Simulation summary

Task: estimate the r²SCAN+rVV10 result for a single Co adatom on Mo(110) with In in a quarter of its top layer (remark: the added element's arrangement is assumed).
Answer: distance to the nearest Mo atom (at its lowest site) 2.47 Å, height above the clean surface's outermost atom (at its lowest site) 1.14 Å, Bader charge (at its lowest site) -0.21 e and magnitude of its Hirshfeld spin moment (at its lowest site) 2.04 μB

Task: estimate the one-shot HSE06 on r²SCAN+rVV10 orbitals and geometries result for an isolated slab with 5 metal-atom layers built from bulk P21/c HfO₂ in the (1̄11) orientation (with 4 HF taken up on each face per 44 Å² cell) (remark: this method missed its lab check; sensitive to the arrangement of H; the k-mesh can miss a band edge).
Answer: ionisation energy (from the bulk band edge, mean of both faces) 7.39 eV

Q: What does PBE0-D3(BJ)//ωB97X-D3(BJ) give for dissociative ionization of gaseous PtCl by electron impact to give Pt + Cl⁺ + 2 e⁻ (remark: not checked against measurements; a ground state's spin is unsure)?
A: The thermochemical threshold energy at 0 K is 16.32 eV.

Q: What does DD-PBE0 give for O interstitial in amorphous In-Ga-Zn-O (In:Ga:Zn = 10:1:1) (at a site where it rests at charge 0 as a peroxide ion, with O bonded to In at 2.28 Å, In at 2.28 Å, and O bonded to Ga at 1.92 Å, In at 2.23 Å, In at 2.60 Å, Fermi level at the conduction band minimum, against ½O2) (remark: a learned potential made the glass; not checked against measurements, and a related check on crystals missed; a single hole may be bound too weakly; one site in one model; includes a lasting rearrangement of the glass)?
A: The formation energy (charge -1) is 0.37 eV.

Task: estimate the DFT-r2SCAN result for a Zn atom (bonded to 4 O; 3.62 Å from the defect) at an O vacancy (charge +2; the missing O was bonded to 3 Ga; nearest metals Ga at 2.5 Å, Ga at 2.6 Å, Ga at 2.8 Å, Zn at 3.5 Å and Ga at 3.6 Å) in a-In–Ga–Zn–O with cation ratio In:Ga:Zn = 1:2:1 (remark: not checked against measurements; a learned potential made the glass; includes a lasting rearrangement of the glass; without the cell's charged background, about 0.2 eV higher per unit of positive charge; with the core hole its sign may differ).
Answer: initial-state Zn 1s binding-energy shift (relative to its element's mean in the defect-free film) -0.24 eV and initial-state Zn 1s binding-energy shift (relative to the same atom without the defect) 0.07 eV

Task: estimate the ωB97M-V//r²SCAN+rVV10 result for borazine adsorbed on α-cristobalite SiO2(101) with 4.9 single silanols per nm² (coverage 0.61 per nm², intact) (remark: the same calculation in r2SCAN+rVV10 missed its lab check).
Answer: adsorption energy (negative if bound) -0.55 eV

Q: What does r²SCAN+rVV10//rev-vdW-DF2 give for BBB adsorbed on θ-CuAl₂(001) with Al termination (remark: the same calculation in rev-vdW-DF2 missed its lab check)?
A: The formation energy (against BH3(g) and H2(g)) is -1.37 eV.

Task: estimate the DD-r²SCAN result for copper incorporated on the gallium sublattice (CuGa) in hexagonal gallium nitride (net spin 3 μB at charge +1 and 2 μB at charge 0).
Answer: transition level above valence band (+1/0) 0.52 eV and transition level below conduction band (+1/0) 3.17 eV